Simulation summary

## In3Rh2 (space group P-3m1, #164)
DFT (PBEsol) results
net magnetization: 0.00 μB per atom